DFT results

When a sheet of InMnPCl in R3m (1-layer-thick film) is calculated with LDA, the electronic DOS in a window of about ±0.2 eV centered on the Fermi energy is 0.633 states/eV per atom, the spin polarization near the Fermi level is -16.47 % and the maximum local spin moment is 3.179 μB.
We ran GGA-PBEsol on the (001) face of CoWP (cobalt tungsten phosphide) in Pnma (slab thickness = 10.0 Å) and found that its electronic DOS in a window of about ±0.2 eV centered on the Fermi energy is 0.645 states/eV per atom.
We ran GGA-PBEsol on Hf4CN (100) in Cmmm (slab thickness = 3.8 Å) and found that its electronic DOS in a window of about ±0.2 eV centered on the Fermi energy is 0.920 states/eV per atom.
We ran r²SCAN on the (001) face of MoRuNi intermetallic in C2/m (slab thickness = 18.0 Å) and found that its electronic DOS in a window of about ±0.2 eV centered on the Fermi energy is 1.015 states/eV per atom.
When Ge5Si2C in P3m1 is calculated with GGA-PBE (remark: doubtful), the electronic DOS in a window of about ±0.2 eV centered on the Fermi energy is 0.082 states/eV per atom.
We ran LDA on ordered NiGe0.5Si0.5 (110) in Pmm2 (slab thickness = 4.5 Å) and found that its electronic DOS in a window of about ±0.2 eV centered on the Fermi energy is 0.410 states/eV per atom.
We ran LDA on the (001) face of NbPt2 intermetallic in Immm (slab thickness = 8.5 Å) and found that its electronic DOS in a window of about ±0.2 eV centered on the Fermi energy is 1.092 states/eV per atom.
When a sheet of CuSnO2 (copper tin oxide) in P4mm (N = 2 layers) is calculated with LDA (remark: doubtful), the electronic DOS in a window of about ±0.2 eV centered on the Fermi energy is 0.414 states/eV per atom.
We ran r²SCAN on the (0001) surface of EuCd2As2 in P-3m1 (21.3 Å film) (remark: doubtful) and found that its electronic DOS in a window of about ±0.2 eV centered on the Fermi energy is 0.104 states/eV per atom and its spin polarization near the Fermi level is 80.77 %.
When the (11-20) surface of HfZrC2 in R-3m (5.0 Å film) is calculated with LDA, the electronic DOS in a window of about ±0.2 eV centered on the Fermi energy is 0.508 states/eV per atom.
When V2B3 in Cmcm is calculated with GGA-PBE, the electronic DOS in a window of about ±0.2 eV centered on the Fermi energy is 0.404 states/eV per atom.
When PbPd2As2 (lead palladium arsenide) in P4/nmm is calculated with GGA-PBEsol, the electronic DOS in a window of about ±0.2 eV centered on the Fermi energy is 0.456 states/eV per atom.